Calculated properties

crystal	system	functional	bond length F-C (at the defect) [Å]	net spin moment [μB]
4H-SiC	Sc(Si)–Fᵢ center, 4H, q = 0, C1 defect symmetry	r2SCAN meta-GGA	1.428	0